Calculated properties

## InGaP2 (001) covered by TiZn3
r²SCAN results
specific interfacial energy: 0.36 J/m^2